compound  system  method  remark  result
As-substituted ZnO (P63mc, Zn-site dopant fraction 2.78%, dopant concentration 1.2×10²¹ cm⁻³)  neutral dopant superlattice, lattice fixed at the undoped r2SCAN value, Cs site, without SOC  TASK on r2SCAN geometries  not checked against measurements; another form is close in energy, and other methods may prefer it  energy shift on doping of the lowest component of the split conduction band minimum -1.889 eV; spectral weight of the lowest level of the split conduction band edge 10 %; dopant-induced shift of the second-lowest CBM sublevel 0.167 eV; spectral weight of the second-lowest CBM-derived level 85 %
Si (Fd-3m) with Se on 1.56% of the Si sites (7.7×10²⁰ cm⁻³)  periodic array of neutral dopants, at the undoped r2SCAN lattice, no spin-orbit coupling  TASK on r2SCAN geometries  not checked against measurements; its carriers are neither clearly free nor bound; the conduction band edge is ill-defined  energy shift on doping of the lowest component of the split conduction band minimum -0.302 eV; spectral weight of the lowest level of the split conduction band edge 49 %; dopant-induced shift of the second-lowest CBM sublevel 0.001 eV; spectral weight of the second-lowest CBM-derived level 23 %; energy shift upon doping of the third-lowest level of the split conduction band minimum 0.277 eV; SW of the third-lowest conduction-band-edge sublevel 25 %